Calculated properties

Task: estimate the r2SCAN meta-GGA result for Co₂Ga₃ in P4/mmm, no. 123.
Answer: volume per atom 13.8 Å^3/atom

Q: What does r²SCAN+rVV10 give for MnZrSe₃ in R3c, no. 161?
A: The highest magnetic moment on any atom is 4.28 μB, the spontaneous magnetization is 0.00 T and the energy of the lowest non-ferromagnetic order relative to the ferromagnetic state is -72 meV per magnetic atom.

Task: estimate the r²SCAN+U result for In2CrO3 in P21/c.
Answer: crystal density 5.91 g/cm^3, energy relative to competing phases 66 meV/atom and density of states at the Fermi energy 0.04 per eV per atom

Q: What does r2SCAN meta-GGA give for La5Cu4AgAl15 in I4mm (no spin)?
A: The crystal density is 4.88 g/cm^3, the E_coh per atom is 4.18 eV per atom and the density of states at the Fermi energy is 0.268 per eV per atom.

Q: What does r²SCAN+rVV10 give for LaAgSb2O5 in P4/mbm?
A: The volume per atom is 14.8 Å^3/atom.

Q: What does r²SCAN+rVV10 give for Ba₂Sb₂Te₃ in R3̄m, no. 166?
A: The crystal density is 4.95 g/cm^3, the energy relative to competing phases is 127 meV/atom, the E_coh per atom is 3.60 eV per atom and the density of states at the Fermi energy is 0.01 per eV per atom.

Task: estimate the r2SCAN meta-GGA result for BiNbSbSe₆ in P1̄, no. 2.
Answer: crystal density 6.04 g/cm^3, energy relative to competing phases 33 meV/atom and E_coh per atom 3.45 eV per atom

Q: What does r2SCAN meta-GGA give for Os₂SnB in Pmmn, no. 59?
A: The crystal density is 14.83 g/cm^3, the energy relative to competing phases is 225 meV/atom, the E_coh per atom is 6.33 eV per atom and the density of states at the Fermi energy is 0.55 per eV per atom.

Task: estimate the r2SCAN meta-GGA result for TaNbMn₄Sn₂ in P4/mmm, no. 123.
Answer: shear elastic modulus 50 GPa and elastic modulus 131 GPa

In the lab, ZnSiO3 (ilmenite, R-3) shows a density of 5.253 g/cm³ (X-ray density, powder X-ray diffraction).
Task: estimate the r2SCAN meta-GGA result for ZnSiO₃ in P2₁2₁2₁, no. 19.
Answer: crystal density 3.69 g/cm^3 and E_coh per atom 5.29 eV per atom

Q: What does r²SCAN+U give for YPtCrO5 in P21/c?
A: The highest magnetic moment on any atom is 2.40 μB, the spontaneous magnetization is 0.00 T and the energy of the lowest non-ferromagnetic order relative to the ferromagnetic state is -8 meV per magnetic atom.

Task: estimate the PET-MAD, harmonic, on a structure that the potential relaxed and DFT didn't result for NiSnTe₃ in Cm, no. 8.
Answer: lowest Γ-point optical phonon frequency from a machine-learned potential (negative if imaginary) -1 cm-1, highest Γ-point phonon frequency without LO-TO splitting (machine-learning potential) 229 cm-1, lowest vibrational wavenumber among modes that double the unit cell (machine-learned force field, negative when imaginary) -12 cm-1, wavenumber of the largest imaginary mode from a machine-learned force field (written as negative, 0 if absent) -12 cm-1 and upper limit of the phonon spectrum predicted by an ML potential 229 cm-1

Q: What does r²SCAN+U give for rutile VO₂ in P4₂/mnm, no. 136?
A: The highest magnetic moment on any atom is 0.85 μB and the spontaneous magnetization is 0.40 T.

Q: What does r2SCAN meta-GGA give for HfTa₂Sn₃ in F222, no. 22?
A: The volume per atom is 21.0 Å^3/atom.

Q: What does r²SCAN+U give for LiMg6CrV6O14 in R-3?
A: The bulk elastic modulus is 169 GPa.

Q: What does r²SCAN+U give for NiAl₂O₃(O₂) in P2₁/c, no. 14?
A: The highest magnetic moment on any atom is 1.67 μB, the spontaneous magnetization is 0.00 T and the energy of the lowest non-ferromagnetic order relative to the ferromagnetic state is -17 meV per magnetic atom.

Task: estimate the r²SCAN+rVV10 result for ScSBr in Pmmn, no. 59.
Answer: theoretical band gap Eg 2.37 eV

Task: estimate the r2SCAN meta-GGA result for the (031) surface of Y2Zr2O7 in Amm2.
Answer: E_surf 0.86 J m-2

Task: estimate the r²SCAN+rVV10 result for FrDy₂AlO₅ in R32, no. 155.
Answer: crystal density 7.82 g/cm^3 and energy relative to competing phases 55 meV/atom

Q: What does r²SCAN+rVV10 give for BaSn₂AsN in Pna2₁, no. 33?
A: The volume per atom is 27.4 Å^3/atom.

Task: estimate the r2SCAN meta-GGA result for Ti₂Fe₃Co₄Si₃ in P3̄m1, no. 164.
Answer: net magnetization 0.67 μB per atom

Q: What does r²SCAN+rVV10 give for Re₃SiAs₆ in I4/mmm, no. 139?
A: The heat of formation is -0.15 eV per atom.

When As4Se3S3 (amorphous) is measured, the optical gap is 2.0 eV.
Q: What does optB86b-vdW give for As4Se3S3 in P31m?
A: The theoretical band gap Eg is 1.38 eV.

Q: What does r²SCAN+rVV10 give for Tl₂Hg₃Te₄ in C2/c, no. 15?
A: The crystal density is 8.72 g/cm^3, the energy relative to competing phases is -18 meV/atom and the E_coh per atom is 2.12 eV per atom.